Computed values

trigonal AlGaSeS (#156)
functional: HSE06+D3
computed Eg: 2.26 eV

orthorhombic AgRbCsSb (#40)
functional: MN12-SX
computed Eg: 1.32 eV

rhombohedral GaBa (#166)
functional: BEEF-vdW
lowest zone-center optical phonon frequency (negative if imaginary): 46.02 1/cm

NiAl4Ga (P4/mmm)
functional: r2SCAN
remark: without LO-TO splitting
highest-frequency Γ mode without LO–TO splitting: 347 1/cm